r²SCAN predicts that the GaZnPdRu(110) surface (space group F-43m, no. 216) (6.4 Å thick layer) has a γ_surf of 1.7 J/m2.
vdW-DF3-opt2 predicts that the RuLa5Te4(001) surface (space group I4/m, no. 87) (12.8 Å thick layer) (remark: doubtful: it includes the strain energy of another functional's geometry) has a γ_surf of 0.6 J/m2.
LDA predicts that the In5N2P2Sb(100) surface (space group I-4m2, no. 119) (7.8 Å thick layer) (remark: doubtful: it includes the strain energy of another functional's geometry) has a γ_surf of 0.6 J/m2.
r²SCAN gives the (010) surface of AuAsTe4 (space group C2/m) (8.4 Å film) a γ_surf of 0.3 J/m2.
BEEF-vdW predicts that the CoRuTi2Si2(100) surface (space group Pmn21, no. 31) (7.6 Å thick layer) (remark: doubtful: it includes the strain energy of another functional's geometry) has a γ_surf of 2.5 J/m2.
HISS+SOC predicts that the CuGe2As3(010) surface (space group Imm2, no. 44) (17.7 Å thick layer) (remark: doubtful: it includes the strain energy of another functional's geometry) has a γ_surf of 0.9 J/m2.
r²SCAN predicts that the SrGeV2O8(100) surface (space group C2/m, no. 12) (12.6 Å thick layer) has a γ_surf of 1.9 J/m2.
BLYP gives the WRh2O6(001) surface (space group P42/mnm, no. 136) (13.5 Å thick layer) (remark: doubtful: it includes the strain energy of another functional's geometry) a γ_surf of 1.2 J/m2.